Calculated properties

BaSr2Zn3O6 (space group C2, #5) was studied in PBEsol, where its hole mass (harmonic mean over directions) equals 1.856 m_e, its shear modulus (Hill average) equals 32.32 GPa, its Young's modulus (Hill average) equals 87.27 GPa, its highest zone-centre vibration of the computed cell equals 620.4 cm⁻¹, its energy of mixing from BaZnO2 and SrZnO2 in the P3121 structure equals 0.607 meV/atom and its Poisson's ratio (Hill average) equals 0.350.

HgZn2Se2Te (space group P3m1, #156) was studied in MS0 (remark: doubtful: the gap is so narrow that the bands may be inverted), where its hole mass (harmonic mean over directions) equals 0.077 m_e.

Within r2SCAN, BaHfAsPO8 (space group Cm, #8) (remark: doubtful) is found to have a hole mass (harmonic mean over directions) of 3.876 m_e.

In3Ga3SeTe5 (space group Cm, #8) was studied in r2SCAN+D4, where its hole mass (harmonic mean over directions) equals 0.405 m_e.

Cd4ZnHgS6 (space group Cm, #8) was studied in vdW-DF3-opt2, where its hole mass (harmonic mean over directions) equals 0.231 m_e and its energy of mixing from Cd2HgS3 and Cd2ZnS3 in the Imm2 structure equals 2.13 meV/atom.

Zn5Se2Te3 (space group Imm2, #44) was studied in r2SCAN, where its hole mass (harmonic mean over directions) equals 0.384 m_e.

CsRb2Cr3Se6 (space group Cm, #8) was studied in LDA, where its hole mass (harmonic mean over directions) equals 1.634 m_e and its largest spin moment on one atom equals 3.338 μB.

Within HSE06, ZnAl2SeTe3 (space group P1, #1) (remark: doubtful) is found to have a hole mass (harmonic mean over directions) of 0.366 m_e.

Ge2PtSe2Te2 (space group C2/m) was studied in r2SCAN+rVV10 (remark: doubtful: the gap is so narrow that the bands may be inverted), where its hole mass (harmonic mean over directions) equals 0.394 m_e.

Within PBEsol+D3, AlInGa4Te3S3 (space group Cm, #8) (remark: doubtful) is found to have a hole mass (harmonic mean over directions) of 0.313 m_e.

Cs2GeBr5I (space group I4mm, #107) was studied in AM05, where its hole mass (harmonic mean over directions) equals 0.967 m_e.

Within r2SCAN, InGa4As4Sb (space group Imm2, #44) is found to have a hole mass (harmonic mean over directions) of 0.066 m_e.

ZrSe2I2 (space group C2/m, #12) was studied in r2SCAN+SOC, where its hole mass (harmonic mean over directions) equals 1.037 m_e.

Cd6Te3S2Se (space group Cm, #8) was studied in r2SCAN, where its hole mass (harmonic mean over directions) equals 0.283 m_e and its energy of mixing from Cd6S5Se and Cd6Te5Se in the Cm structure equals 18.80 meV/atom.

Mo2S3Te (space group P2/m, #10) was studied in rVV10, where its hole mass (harmonic mean over directions) equals 0.956 m_e, its shear modulus (Hill average) equals 31.06 GPa, its Young's modulus (Hill average) equals 77.56 GPa and its Poisson's ratio (Hill average) equals 0.248.

A 2D sheet of CoI3 (space group R-3, #148) (N = 3 layers) was studied in rVV10 (remark: doubtful), where its hole mass (harmonic mean over directions) equals 4.027 m_e.

CsKAgSb (space group Ama2, #40) was studied in HSE06 (remark: doubtful), where its hole mass (harmonic mean over directions) equals 1.557 m_e.

Within LDA, BiAs3Se6 (space group P21/m, #11) is found to have a hole mass (harmonic mean over directions) of 0.511 m_e.

GeSbSe (space group C2/m, #12) was studied in r2SCAN+rVV10 (remark: doubtful: the gap is so narrow that the bands may be inverted), where its hole mass (harmonic mean over directions) equals 0.230 m_e.

Within r2SCAN, Os2SiGe (space group P21, #4) (remark: doubtful) is found to have a hole mass (harmonic mean over directions) of 0.791 m_e.

Within r2SCAN, Zn4Al3InN4O4 (space group P1) is found to have a hole mass (harmonic mean over directions) of 1.627 m_e, a median energy of the optical transitions of 8.541 eV and an energy of mixing from ZnAlNO and ZnInNO in the Pca21 structure of 16.27 meV/atom.

Within LDA, Cu2AlGaBr8 (space group C2, #5) (remark: doubtful) is found to have a hole mass (harmonic mean over directions) of 1.370 m_e.

Within r2SCAN, Sr2LaTaO6 (space group C2/m) is found to have a hole mass (harmonic mean over directions) of 3.226 m_e, a shear modulus (Hill average) of 49.01 GPa, a Young's modulus (Hill average) of 131.2 GPa, a Poisson's ratio (Hill average) of 0.338, a longitudinal speed of sound in a polycrystal of 5.574 km/s and a transverse speed of sound in a polycrystal of 2.756 km/s.

A 2D sheet of AgCrP2S6 (silver chromium thiophosphate) (space group P2/c, #13) (N = 2 layers) was studied in r2SCAN+rVV10 (remark: not the ground state; doubtful), where its hole mass (harmonic mean over directions) equals 5.157 m_e.